Relaxed structures from a DFT study of S on P's site at the perfect screw dislocation in InP (F-43m)

They can include metastable forms and reference structures, such as a clean host or a free molecule. Learned potentials proposed many of the starting structures, and made any amorphous part.

The defect in the dipole's cell (In288P287S, charge -1), relaxed in r2SCAN:
576
Lattice="22.1075 -20.4519 2.0873 21.4886 20.4519 -2.0897 0 0 16.707" pbc="T T T"
In 31.321 10.641 -1.005
P 14.392 9.745 -0.831
P 28.895 9.849 -0.785
In 14.39 7.186 -0.724
P 19.254 6.37 -0.552
P 26.494 6.425 -0.601
P 21.655 9.8 -0.572
In 16.804 10.598 -0.647
In 24.063 10.673 -0.612
P 16.802 13.153 -0.613
In 26.465 14.112 -0.633
In 21.66 7.244 -0.528
P 24.059 13.231 -0.537
In 19.207 14.024 -0.51
P 19.183 16.577 -0.341
In 21.58 17.463 -0.315
In 35.206 0.35 0.019
In 42.349 0.412 0.043
P 21.475 20.007 -0.002
In 6.024 0.501 0.118
P 26.752 -3.795 0.397
In 14.697 -3.079 0.412
In 31.29 0.567 0.44
P 5.918 3.04 0.423
In 29.161 -2.911 0.506
In 37.415 3.745 0.489
P 12.347 -4.05 0.742
P 35.006 2.85 0.701
In 8.326 3.853 0.68
P 31.636 -7.198 0.842
In 12.285 -6.569 0.828
P 8.331 6.419 0.779
In 32.555 7.219 0.944
P 10.753 9.78 1.001
P 32.551 9.786 1.047
In 10.749 7.216 1.122
P 9.838 -7.25 1.196
In 34.035 -6.346 1.211
In 13.177 10.593 1.229
P 33.993 -3.757 1.314
In 30.133 3.966 1.337
P 30.111 6.501 1.263
In 27.69 10.712 1.328
P 13.23 2.889 1.372
P 15.618 6.335 1.396
P 27.696 13.274 1.422
P 11.152 -0.616 1.522
In 18.028 7.199 1.518
In 25.28 7.281 1.486
P 18.025 9.755 1.452
P 25.28 9.841 1.467
In 20.432 10.628 1.516
In 15.588 13.997 1.471
P 4.951 -3.782 1.649
In 7.348 -2.876 1.57
P 27.744 3.017 1.631
In 15.628 3.778 1.569
P 22.872 6.406 1.568
P 20.428 13.183 1.57
In 22.832 14.06 1.569
In 36.438 -3.042 1.661
P 20.487 2.963 1.725
In 22.887 3.849 1.716
P 22.804 16.612 1.744
P 25.332 -0.415 2.046
In 13.46 0.381 1.998
In 20.571 0.418 2.036
In 27.713 0.448 1.951
P 18.183 -0.472 2.098
In 2.366 0.454 2.096
P 36.29 -0.514 2.153
P 7.249 -0.355 2.175
In 38.71 0.374 2.153
P 20.803 -17.49 2.425
In 23.203 -16.602 2.425
P 23.099 -3.838 2.381
In 18.279 -3.021 2.378
In 25.5 -2.949 2.434
P 15.881 -3.9 2.526
P 38.65 2.918 2.544
In 4.714 3.875 2.528
P 23.182 -14.046 2.572
In 18.328 -13.268 2.621
In 25.589 -13.174 2.646
In 20.735 -9.829 2.617
P 20.728 -7.27 2.558
In 23.135 -6.392 2.561
P 15.918 -14.141 2.734
P 18.327 -10.706 2.677
P 25.592 -10.613 2.669
P 28.006 -7.174 2.712
In 15.892 -6.456 2.67
P 30.456 -3.743 2.697
In 11.039 -3.022 2.702
In 28 -9.733 2.808
P 9.554 3.124 2.838
In 13.486 -9.866 2.899
P 13.489 -7.309 2.931
In 30.429 -6.317 2.892
In 33.779 3.775 2.898
P 33.78 6.346 2.987
In 9.492 0.59 3.092
In 31.333 10.666 3.172
P 35.29 -7.305 3.27
In 8.63 -6.331 3.329
In 31.243 0.644 3.291
P 11.986 6.343 3.26
P 31.329 3.182 3.437
In 11.99 3.774 3.387
In 28.891 7.32 3.38
P 14.397 9.739 3.351
P 28.901 9.875 3.396
P 8.666 -3.756 3.525
In 32.831 -2.982 3.504
In 14.401 7.183 3.457
In 16.808 10.593 3.529
In 26.459 14.103 3.541
P 19.242 6.354 3.627
P 26.489 6.442 3.57
P 21.647 9.792 3.606
In 24.056 10.667 3.569
P 16.813 13.146 3.558
P 24.052 13.225 3.641
P 37.686 -3.906 3.719
P 16.849 2.919 3.711
In 26.506 3.884 3.692
In 21.65 7.234 3.651
In 19.216 14.024 3.665
In 3.712 -2.949 3.782
P 24.102 3.008 3.816
In 19.26 3.797 3.79
P 19.199 16.576 3.831
In 40.08 -3.024 3.851
In 21.592 17.466 3.861
P 21.769 -0.451 4.134
P 28.986 -0.358 4.06
In 16.889 0.382 4.128
In 24.135 0.461 4.098
P 14.451 -0.49 4.247
P 39.981 -0.482 4.183
P 3.549 -0.415 4.16
In 42.37 0.41 4.2
In 5.917 0.457 4.246
P 21.511 20.012 4.16
In 21.885 -2.995 4.448
In 35.26 0.357 4.406
P 24.42 -17.452 4.495
In 19.567 -16.656 4.54
P 19.489 -3.881 4.476
In 19.516 -6.434 4.643
P 26.734 -3.783 4.57
In 14.634 -3.036 4.588
P 5.945 3.019 4.599
P 19.551 -14.096 4.695
P 26.8 -14.022 4.74
In 21.958 -13.217 4.668
P 21.954 -10.657 4.708
In 24.364 -9.781 4.744
P 17.114 -7.309 4.743
P 24.358 -7.222 4.669
In 29.137 -2.878 4.662
In 37.425 3.767 4.692
In 17.118 -9.866 4.781
In 26.768 -6.341 4.767
P 32.916 -0.606 4.769
In 14.71 -13.29 4.862
In 29.209 -13.169 4.922
P 14.714 -10.733 4.944
P 29.21 -10.615 4.91
P 12.194 -3.781 4.893
P 35.026 2.888 4.904
In 8.327 3.964 4.9
P 31.641 -7.254 5.015
In 12.233 -6.375 4.998
P 8.316 6.495 4.969
In 31.634 -9.81 5.138
In 32.545 7.211 5.126
P 10.757 9.782 5.183
P 32.548 9.78 5.22
In 10.756 7.224 5.297
P 9.835 -7.215 5.378
In 34.088 -6.55 5.371
P 34.155 -4.034 5.435
P 30.1 6.491 5.447
In 13.189 10.559 5.431
In 30.082 3.943 5.547
In 27.678 10.711 5.508
P 13.213 2.827 5.587
P 15.608 6.315 5.584
P 18.021 9.748 5.633
P 25.274 9.831 5.647
P 27.676 13.266 5.605
In 15.607 13.976 5.65
In 7.367 -2.92 5.723
P 22.869 6.403 5.747
In 18.021 7.189 5.699
In 25.278 7.271 5.671
In 20.43 10.628 5.696
In 22.834 14.067 5.749
P 4.955 -3.796 5.822
In 36.501 -3.046 5.831
P 27.691 3.05 5.797
In 15.614 3.749 5.764
P 20.429 13.186 5.752
P 20.494 2.962 5.902
In 22.897 3.848 5.897
P 22.813 16.624 5.926
In 9.462 0.554 6.044
In 27.696 0.5 6.054
P 18.185 -0.483 6.2
P 25.319 -0.403 6.202
In 20.568 0.414 6.187
P 7.124 -0.412 6.305
In 38.8 0.352 6.336
In 2.402 0.459 6.296
P 36.455 -0.56 6.421
In 13.353 0.344 6.434
In 18.265 -3.028 6.539
P 20.797 -17.496 6.602
In 23.195 -16.613 6.599
P 23.099 -3.835 6.565
In 25.499 -2.936 6.613
P 23.178 -14.056 6.748
P 20.727 -7.267 6.742
In 23.133 -6.39 6.741
P 15.869 -3.914 6.659
P 38.667 2.897 6.722
In 4.717 3.878 6.678
In 18.332 -13.259 6.805
In 25.584 -13.182 6.824
P 25.579 -10.626 6.844
In 20.736 -9.825 6.799
In 15.889 -6.469 6.83
P 30.41 -3.825 6.819
P 15.925 -14.123 6.929
P 18.329 -10.698 6.864
P 27.984 -7.215 6.88
In 13.481 -9.871 7.039
In 27.992 -9.77 6.976
P 13.478 -7.312 7.028
In 30.405 -6.375 7.048
P 32.834 -0.614 7.028
P 9.543 2.99 6.97
In 11.043 -3.129 7.135
In 33.726 3.738 7.085
P 33.762 6.321 7.167
In 32.845 -3.144 7.409
P 11.971 6.343 7.437
In 31.323 10.645 7.35
P 35.318 -7.355 7.484
In 8.607 -6.351 7.52
In 11.942 3.778 7.541
P 11.15 -0.613 7.615
P 31.287 3.049 7.563
In 14.393 7.171 7.645
In 28.882 7.325 7.554
P 14.397 9.726 7.554
P 28.89 9.872 7.573
P 8.615 -3.792 7.739
In 16.809 10.585 7.714
In 24.062 10.675 7.748
In 26.463 14.112 7.728
P 19.254 6.371 7.807
P 26.489 6.429 7.756
In 21.662 7.244 7.832
P 21.653 9.801 7.787
P 16.812 13.138 7.751
P 24.055 13.234 7.823
P 37.725 -3.934 7.897
P 16.885 2.932 7.896
In 26.511 3.869 7.91
In 19.213 14.021 7.851
In 40.107 -3.033 8.032
In 3.723 -2.934 7.958
P 24.103 3.002 8.006
In 19.284 3.819 7.968
P 19.198 16.572 8.026
In 21.59 17.466 8.045
P 28.736 -0.491 8.166
P 40.09 -0.491 8.343
P 21.749 -0.441 8.32
In 17.099 0.403 8.304
In 24.141 0.452 8.28
P 14.768 -0.535 8.399
P 3.631 -0.395 8.353
In 42.44 0.422 8.368
In 31.006 0.613 8.397
P 21.506 20.012 8.355
In 6.028 0.502 8.469
In 21.873 -2.987 8.624
In 34.919 0.216 8.569
P 24.424 -17.446 8.67
In 19.571 -16.658 8.724
P 19.471 -3.871 8.651
P 26.717 -3.824 8.739
In 21.958 -13.222 8.844
P 24.348 -7.24 8.846
In 19.504 -6.428 8.821
In 14.699 -3.077 8.768
In 29.131 -2.957 8.81
P 5.922 3.041 8.776
P 19.554 -14.1 8.873
P 26.807 -14.017 8.918
P 21.953 -10.665 8.885
In 24.361 -9.793 8.923
P 17.096 -7.3 8.923
In 26.756 -6.371 8.938
In 37.378 3.694 8.851
In 14.687 -13.281 9.048
In 17.101 -9.862 8.962
In 8.329 3.856 9.034
In 29.209 -13.147 9.131
P 14.687 -10.71 9.123
P 29.214 -10.596 9.098
P 12.348 -4.047 9.097
P 34.964 2.805 9.075
P 8.333 6.423 9.135
P 31.647 -7.233 9.185
In 12.287 -6.566 9.183
In 31.642 -9.792 9.317
In 32.557 7.221 9.302
P 10.753 9.787 9.362
P 32.552 9.788 9.4
In 34.082 -6.46 9.511
P 34.114 -3.924 9.525
In 10.75 7.223 9.479
P 9.839 -7.246 9.55
P 30.109 6.514 9.615
In 13.173 10.608 9.605
P 13.231 2.891 9.73
In 30.135 3.978 9.691
In 27.693 10.708 9.698
P 15.617 6.339 9.769
P 18.024 9.756 9.819
P 25.282 9.838 9.826
P 27.697 13.271 9.782
In 15.59 13.996 9.826
In 7.344 -2.875 9.928
P 11.15 -0.613 9.878
In 15.628 3.781 9.931
P 22.877 6.403 9.928
In 18.029 7.2 9.879
In 25.286 7.278 9.851
In 20.431 10.63 9.876
P 20.423 13.185 9.937
In 22.827 14.063 9.931
P 4.946 -3.781 10.01
In 36.506 -3.025 9.961
P 27.754 2.999 9.975
P 20.496 2.962 10.088
In 22.899 3.846 10.084
P 22.796 16.617 10.114
In 27.697 0.424 10.293
P 36.547 -0.513 10.421
P 25.313 -0.425 10.408
In 13.459 0.383 10.355
In 20.588 0.418 10.413
In 38.883 0.377 10.44
P 18.195 -0.47 10.463
P 7.241 -0.352 10.535
In 2.391 0.459 10.453
P 23.097 -3.844 10.736
In 18.281 -3.02 10.737
P 20.82 -17.486 10.779
In 23.214 -16.594 10.778
In 25.502 -2.959 10.787
P 23.187 -14.04 10.927
P 20.724 -7.276 10.912
In 23.131 -6.396 10.916
P 15.883 -3.898 10.882
P 38.675 2.912 10.888
In 4.723 3.885 10.882
In 18.312 -13.282 10.976
In 25.593 -13.171 11
P 18.322 -10.716 11.032
P 25.593 -10.612 11.022
In 20.729 -9.835 10.972
In 15.894 -6.454 11.025
P 30.462 -3.753 10.985
P 15.907 -14.173 11.092
P 28.009 -7.177 11.054
In 11.039 -3.02 11.057
P 33.329 -0.508 11.125
In 28.001 -9.733 11.157
In 30.433 -6.315 11.216
In 31.145 0.669 11.231
P 9.554 3.129 11.193
In 33.787 3.768 11.242
In 13.487 -9.865 11.255
P 13.49 -7.308 11.285
P 33.779 6.343 11.342
In 9.488 0.593 11.448
In 32.891 -2.951 11.528
In 31.333 10.662 11.527
P 11.986 6.354 11.618
P 35.284 -7.289 11.652
In 8.63 -6.33 11.684
In 11.989 3.782 11.742
P 14.386 9.769 11.731
P 31.351 3.145 11.759
In 14.395 7.206 11.823
In 28.912 7.286 11.758
P 28.909 9.848 11.76
P 8.666 -3.755 11.879
P 26.503 6.425 11.929
In 16.804 10.605 11.892
In 24.058 10.666 11.925
P 16.796 13.16 11.93
In 26.46 14.103 11.898
In 26.537 3.864 12.049
P 19.245 6.354 11.984
In 21.653 7.234 12.006
P 21.65 9.791 11.962
P 24.054 13.224 11.997
In 19.202 14.031 12.03
P 37.685 -3.909 12.068
In 3.705 -2.946 12.145
P 16.852 2.918 12.067
In 19.262 3.797 12.146
In 40.077 -3.023 12.21
P 24.127 3 12.181
P 19.172 16.584 12.207
In 21.57 17.47 12.228
P 29.058 -0.35 12.386
P 40.039 -0.478 12.538
P 3.541 -0.411 12.533
P 21.81 -0.446 12.51
In 16.89 0.38 12.485
In 24.191 0.453 12.495
P 14.452 -0.49 12.601
In 35.195 0.313 12.576
In 42.414 0.417 12.565
In 5.911 0.462 12.61
P 21.484 20.014 12.558
P 24.433 -17.445 12.848
P 19.499 -3.878 12.832
In 21.897 -2.992 12.807
In 19.576 -16.641 12.89
P 26.771 -3.774 12.913
In 14.634 -3.036 12.943
P 19.56 -14.084 13.047
In 21.964 -13.206 13.021
P 24.37 -7.213 13.021
In 19.52 -6.432 12.999
In 29.186 -2.863 12.969
P 5.948 3.025 12.955
In 37.41 3.745 13.027
P 26.81 -14.01 13.094
P 21.961 -10.648 13.062
In 17.119 -9.866 13.134
In 24.371 -9.772 13.097
P 17.118 -7.309 13.097
In 26.783 -6.331 13.111
In 14.707 -13.294 13.211
P 12.194 -3.781 13.246
P 35.017 2.849 13.245
In 29.217 -13.151 13.276
P 14.716 -10.736 13.297
P 29.22 -10.594 13.263
In 8.329 3.975 13.254
P 8.321 6.509 13.324
P 31.64 -7.206 13.362
In 12.232 -6.377 13.352
In 31.64 -9.768 13.49
In 32.546 7.205 13.474
P 10.754 9.814 13.535
In 10.759 7.25 13.65
P 32.546 9.774 13.574
P 9.835 -7.219 13.731
In 34.059 -6.398 13.698
P 34.058 -3.842 13.709
P 30.13 6.401 13.814
In 13.164 10.655 13.785
P 13.211 2.828 13.939
In 30.143 3.822 13.932
P 15.609 6.316 13.934
In 27.683 10.702 13.862
In 25.284 7.263 14.021
P 18.022 9.752 13.986
P 25.278 9.824 13.998
In 20.43 10.629 14.048
P 27.68 13.257 13.957
In 15.576 14.011 14.01
In 7.367 -2.919 14.078
In 15.611 3.751 14.114
P 22.873 6.401 14.099
In 18.02 7.193 14.051
P 20.428 13.186 14.105
In 22.834 14.067 14.101
P 4.955 -3.796 14.179
In 36.463 -3.049 14.152
P 27.724 3.031 14.166
In 22.904 3.846 14.247
P 20.5 2.961 14.254
P 22.81 16.622 14.279
In 9.459 0.558 14.399
In 20.574 0.413 14.542
In 27.86 0.492 14.465
P 18.191 -0.485 14.552
P 36.447 -0.52 14.616
P 25.444 -0.393 14.589
In 38.817 0.382 14.643
P 7.122 -0.412 14.663
In 2.381 0.459 14.671
In 13.347 0.344 14.785
P 20.812 -17.486 14.949
In 23.208 -16.6 14.949
P 23.128 -3.825 14.92
In 18.267 -3.029 14.893
P 15.871 -3.915 15.012
In 25.535 -2.933 14.962
In 4.716 3.883 15.033
P 23.19 -14.043 15.1
P 20.739 -7.261 15.096
In 23.148 -6.381 15.094
P 38.677 2.917 15.064
In 18.329 -13.259 15.154
In 25.596 -13.165 15.177
P 18.333 -10.697 15.216
P 25.595 -10.607 15.197
In 20.74 -9.82 15.153
P 28.008 -7.179 15.232
In 15.889 -6.471 15.183
P 30.429 -3.742 15.192
P 15.925 -14.137 15.275
In 28.008 -9.74 15.329
P 9.543 2.994 15.322
In 13.48 -9.875 15.39
P 13.477 -7.314 15.381
In 30.425 -6.311 15.402
In 33.745 3.746 15.414
In 11.042 -3.13 15.487
P 33.767 6.326 15.518
S 33.038 -0.515 15.705
P 35.255 -7.229 15.848
In 32.846 -3.038 15.791
P 11.971 6.349 15.784
In 8.608 -6.355 15.872
In 11.941 3.782 15.891
In 28.897 7.295 15.891
P 11.146 -0.613 15.967
P 31.354 2.945 16.004
P 8.616 -3.795 16.09
P 16.883 2.929 16.241
P 37.65 -3.89 16.265
In 3.719 -2.933 16.31
In 19.28 3.819 16.313
In 26.516 3.866 16.26
In 40.053 -3.019 16.396
P 24.107 3 16.355
P 28.979 -0.408 16.63
In 17.092 0.401 16.648
In 24.169 0.45 16.621
P 14.763 -0.538 16.747
P 39.959 -0.477 16.744
P 3.625 -0.396 16.714
P 21.77 -0.438 16.666
P 24.422 -17.443 17.026
P 19.479 -3.868 17.003
In 21.883 -2.984 16.972
In 19.584 -16.646 17.067
P 19.562 -14.09 17.222
In 21.966 -13.213 17.194
P 21.964 -10.655 17.238
P 24.367 -7.223 17.201
In 19.509 -6.425 17.173
P 26.81 -14.011 17.272
In 17.104 -9.859 17.312
In 24.372 -9.78 17.275
P 17.1 -7.297 17.276
In 26.778 -6.348 17.295
In 14.692 -13.278 17.387
In 29.211 -13.135 17.485
P 14.689 -10.708 17.473
P 29.218 -10.58 17.454
In 31.643 -9.766 17.675
